DFT results

ordered Ti₂In₀.₅Al₀.₅C in P6̄m2, +3% equibiaxial strain in (0001), other strain components zero by DFT-PBEsol => average nearest-neighbor distance ⟨dNN⟩ 2.345 Å, shortest center-to-vertex distance in the C coordination polyhedron 2.128 Å, first-shell C bond distance (max.) 2.143 Å
ordered In₀.₂₅Ga₀.₇₅Te₀.₂₅Se₀.₇₅ in P3m1, [112̄0] axis strained by +3%, remaining dimensions unchanged by PBE+D3(BJ) => average nearest-neighbor distance ⟨dNN⟩ 2.550 Å, shortest center-to-vertex distance in the In coordination polyhedron 2.620 Å, first-shell In bond distance (max.) 2.794 Å
NaTlSb2Se4 in C2/m, +2% uniaxial strain along [001], other dimensions held by DFT-PBEsol => average nearest-neighbor distance ⟨dNN⟩ 2.866 Å, shortest center-to-vertex distance in the Na coordination polyhedron 3.052 Å, first-shell Na bond distance (max.) 3.054 Å
zirconium vanadium carbide ZrV₃C₄ in R3̄m, with the lattice vectors of ZrNb₃C₄ by DFT-PBE => average nearest-neighbor distance ⟨dNN⟩ 2.249 Å, average V-site bond length (6 nearest neighbors) 2.230 Å
ordered Si₀.₅Ge₂.₅N₄ in Pm, [010] axis strained by +2.4%, remaining dimensions unchanged by DFT-PBE => average nearest-neighbor distance ⟨dNN⟩ 1.832 Å, shortest center-to-vertex distance in the N coordination polyhedron 1.752 Å, first-shell N bond distance (max.) 1.893 Å
nickel palladium silicide NiPdSi₂ in Pmn2₁, with the lattice vectors of PtPdSi₂ by DFT-PBE => average nearest-neighbor distance ⟨dNN⟩ 2.420 Å, average Ni-site bond length (10 nearest neighbors) 2.684 Å
NbSbBr in P-6m2, +1% biaxial strain in the (0001) plane, other dimensions held by rev-vdW-DF2 => average nearest-neighbor distance ⟨dNN⟩ 2.794 Å, shortest center-to-vertex distance in the Br coordination polyhedron 2.687 Å, first-shell Br bond distance (max.) 2.687 Å
Pb2TiVS6 in Pmm2, +1.6% biaxial strain in the (001) plane, other dimensions held by DFT (LDA) => average nearest-neighbor distance ⟨dNN⟩ 2.355 Å, shortest center-to-vertex distance in the V coordination polyhedron 2.054 Å, first-shell V bond distance (max.) 2.054 Å
zinc chromium selenide ZnCr₂Se₄ in Fd3̄m, [111] axis strained by -2.4%, remaining dimensions unchanged by DFT-PBE => average nearest-neighbor distance ⟨dNN⟩ 2.475 Å, shortest center-to-vertex distance in the Cr coordination polyhedron 2.522 Å, first-shell Cr bond distance (max.) 2.528 Å
PdPb₄ intermetallic in Ccce, [010] axis strained by +1%, remaining dimensions unchanged by DFT-PBEsol => average nearest-neighbor distance ⟨dNN⟩ 2.869 Å, shortest center-to-vertex distance in the Pd coordination polyhedron 2.869 Å, first-shell Pd bond distance (max.) 2.907 Å
indium aluminum oxide InAlO₃ in Cm, +1.6% equibiaxial strain in (010), other strain components zero by DFT-PBEsol => average nearest-neighbor distance ⟨dNN⟩ 1.914 Å, shortest center-to-vertex distance in the Al coordination polyhedron 1.800 Å, first-shell Al bond distance (max.) 2.056 Å
GaB₃SbAs₃ in R3m, with the lattice vectors of GaB₃SbP₃ by DFT-PBEsol => average nearest-neighbor distance ⟨dNN⟩ 2.097 Å, average As-site bond length (4 nearest neighbors) 2.112 Å
Ni2NH in P-4m2, on the lattice of Ni2NF by DFT-PBEsol => average nearest-neighbor distance ⟨dNN⟩ 1.898 Å, average H-site bond length (4 nearest neighbors) 2.006 Å
SnGeSiN₄ in P2₁/m, -3% equibiaxial strain in (001), other strain components zero by DFT (LDA) => average nearest-neighbor distance ⟨dNN⟩ 1.769 Å, shortest center-to-vertex distance in the Sn coordination polyhedron 1.949 Å, first-shell Sn bond distance (max.) 1.999 Å
Ce₄Se₃O₄ in Amm2, with the lattice vectors of La₄Se₃O₄ by DFT-PBEsol => average nearest-neighbor distance ⟨dNN⟩ 2.468 Å, average Ce-site bond length (4 nearest neighbors) 2.375 Å
hafnium oxide HfO₂ in P4₂/nmc, +3% equibiaxial strain in (110), other strain components zero by DFT-PBE => average nearest-neighbor distance ⟨dNN⟩ 2.067 Å, shortest center-to-vertex distance in the O coordination polyhedron 2.067 Å, first-shell O bond distance (max.) 2.067 Å
anosovite-type Ta₃N₅, +1.6% equibiaxial strain in (001), other strain components zero by DFT-PBE => average nearest-neighbor distance ⟨dNN⟩ 2.033 Å, shortest center-to-vertex distance in the N coordination polyhedron 1.980 Å, first-shell N bond distance (max.) 2.305 Å
SiC in Pm, with the lattice vectors of GeC by DFT-PBE => average nearest-neighbor distance ⟨dNN⟩ 1.809 Å
ordered In₀.₈₇₅Ga₀.₁₂₅As₀.₇₅Sb₀.₂₅ in Pm, +1.6% equibiaxial strain in (100), other strain components zero by DFT-PBEsol => average nearest-neighbor distance ⟨dNN⟩ 2.644 Å, shortest center-to-vertex distance in the As coordination polyhedron 2.486 Å, first-shell As bond distance (max.) 2.703 Å
rhenium ruthenium silicide ReRu₂Si in Fm3̄m, with the lattice vectors of CrRu₂Si by DFT-PBEsol => average nearest-neighbor distance ⟨dNN⟩ 2.538 Å, average Re-site bond length (8 nearest neighbors) 2.538 Å
ordered Hg₀.₈Zn₀.₂Te in I4̄m2, +2.25% equibiaxial strain in (110), other strain components zero by DFT-PBE => average nearest-neighbor distance ⟨dNN⟩ 2.872 Å, shortest center-to-vertex distance in the Zn coordination polyhedron 2.768 Å, first-shell Zn bond distance (max.) 2.768 Å
AuO₂F₆ in P1̄, +4.5% equibiaxial strain in (001), other strain components zero by r2SCAN+D3(BJ) => average nearest-neighbor distance ⟨dNN⟩ 1.753 Å, shortest center-to-vertex distance in the F coordination polyhedron 1.919 Å, first-shell F bond distance (max.) 1.922 Å
lead cadmium telluride PbCd₂Te₃ in P3m1, with the lattice vectors of HgCd₂Te₃ by DFT-PBEsol => average nearest-neighbor distance ⟨dNN⟩ 2.779 Å, average Pb-site bond length (4 nearest neighbors) 3.004 Å
iridium platinum nickel silicide Ir₂PtNiSi₄ in Pm, -2.4% equibiaxial strain in (100), other strain components zero by DFT-PBE => average nearest-neighbor distance ⟨dNN⟩ 2.363 Å, shortest center-to-vertex distance in the Ir coordination polyhedron 2.355 Å, first-shell Ir bond distance (max.) 2.896 Å